Computed values

Q: What does transition-state theory on ωB97M-V//r²SCAN+rVV10 give for the reaction N-H* + Ru(dmpd)2 → N-Ru(dmpd)* + Hdmpd (Ru(dmpd)2 = bis(2,4-dimethylpentadienyl)ruthenium) on amorphous Si3N4 with surface densities of 4.3 NH2 and 4.3 NH per nm² (1.16 nm² cell, gas at 10 Pa) (remark: r2SCAN+rVV10 missed its lab check on sticking probabilities; its edge-sharing tetrahedra may be unusually reactive; one patch of a glass that a learned potential made; the slab has a lower form)?
A: The lg(r_net / s⁻¹) per site, competing pathways excluded, T = 150 °C is -9.1, the lg(r_net / s⁻¹) per site, competing pathways excluded, T = 250 °C is -7.5, the lg(r_net / s⁻¹) per site, competing pathways excluded, T = 350 °C is -6.7 and the lg(r_net / s⁻¹) per site, competing pathways excluded, T = 450 °C is -6.0.

Q: What does transition-state theory on ωB97M-V//r²SCAN+rVV10 give for the reaction SiH4 → SiH3* + H* (opening one of the surface's Si-O bonds) on dried non-crystalline SiO2 featuring exposed, strained Si sites and free OH groups at an areal density of 1.4 nm⁻² (1.45 nm² cell, gas at 10 Pa) (remark: r2SCAN+rVV10 missed its lab check on sticking probabilities; one patch of a glass that a learned potential made; the product can fall back, so it assumes a further step that takes 1 s; the slab has a lower form)?
A: The lg(r_net / s⁻¹) per site, competing pathways excluded, T = 150 °C is -1.0, the lg(r_net / s⁻¹) per site, competing pathways excluded, T = 250 °C is -0.6, the lg(r_net / s⁻¹) per site, competing pathways excluded, T = 350 °C is -0.6 and the lg(r_net / s⁻¹) per site, competing pathways excluded, T = 450 °C is -1.9.

Q: What does transition-state theory on optB88-vdW//r²SCAN+rVV10 give for the reaction C2H3O2* + H2 → AcOH + H* at a full inhibitor layer of acetic acid (bound by AcOH + OH* → C2H3O2* + H2O; 5.4 per nm²) on amorphous Al2O3 with 7.2×10¹⁴ OH/cm² (1.11 nm² cell, gas at 10 Pa) (remark: r2SCAN+rVV10 missed its lab check on layers' densities and losses; one patch of a glass that a learned potential made; the loss may only thin the layer; the reference surface relaxed to a lower form; the slab has a lower form)?
A: The lg(r_net / s⁻¹) per site, competing pathways excluded, T = 150 °C is -16.1, the lg(r_net / s⁻¹) per site, competing pathways excluded, T = 250 °C is -11.7, the lg(r_net / s⁻¹) per site, competing pathways excluded, T = 350 °C is -9.0 and the lg(r_net / s⁻¹) per site, competing pathways excluded, T = 450 °C is -7.3.